Computed values

At the HSE06 level, Ga2Al3P5 (Cm) shows a mean distance between the phosphorus site and the 4 closest atoms of 2.367 angstrom. At the r2SCAN level, In3GaAs3P (Cm) shows a mean distance between the phosphorus site and the 4 closest atoms of 2.513 angstrom.